DFT results

Q: What does GGA-PBEsol give for full-Heusler MnFe₂Si?
A: The energy of formation is -0.41 eV/atom.

Q: What does rVV10 give for GeNb₃C₃Sn (Pmm2, #25) (+1% isotropic strain within the (001) plane)?
A: The density of states within about 0.2 eV of the Fermi level is 0.503 states/eV per atom, the energy relative to the unstrained cell is 1.253 meV/atom and the mean in-plane stress, positive in tension is 1.172 GPa.

Q: What does r2SCAN+D3(BJ)-ATM give for ZrRhPdAl (F4̄3m, #216)?
A: The volume is 16.0 Å³/atom.

Task: estimate the Stillinger-Weber (force field) result for Cd₃Zn₃SeTe₅ (P3m1, #156).
Answer: elastic constant C44 20.09 GPa, Poisson's ratio (Hill average) 0.310, longitudinal speed of sound in a polycrystal 3.724 km/s, transverse speed of sound in a polycrystal 1.954 km/s and elastic Debye temperature 209.4 K

Task: estimate the PET-MAD-S 1.6 (machine-learned potential) result for ZrNbZn (I4mm, #107).
Answer: shear modulus (Hill average) 32.95 GPa, Young's modulus (Hill average) 89.50 GPa, elastic constant C11 154.4 GPa, elastic constant C12 69.59 GPa, elastic constant C13 88.77 GPa and elastic constant C33 142.9 GPa

Q: What does GGA-PBEsol give for Ta2MoWN4 (Amm2)?
A: The energy of formation is -0.87 eV/atom.

Task: estimate the BEEF-vdW result for Ta2NbRh9 (P-3m1).
Answer: volume 14.9 Å³/atom

Q: What does r2SCAN+D3(BJ) give for Sn3GeS2Se6 (P3m1) (-0.8% biaxial strain in the (0001) plane)?
A: The lowest optical phonon at the zone centre (negative if imaginary) is 15.53 cm⁻¹.

Q: What does r²SCAN give for RbNa₂P (Pmmn, #59) (using the CsNa₂P cell parameters) (remark: without LO-TO splitting)?
A: The top optical phonon is 225 cm-1.

In the lab, MgSiP2 (I-42d) shows a band gap of 2.03 eV (chalcopyrite, 298 K, pseudodirect, E perpendicular to c, photoconductivity).
Q: What does HSE give for chalcopyrite MgSiP₂?
A: The computed band gap is 2.01 eV.

Q: What does GGA-PBEsol give for SrAg₂GaAl (Imm2, #44) (remark: without LO-TO splitting)?
A: The top optical phonon is 246 cm-1.

Q: What does r2SCAN+SOC give for LiCu₂SbS₄ (I4̄2m, #121)?
A: The computed smallest direct gap is 0.386 eV.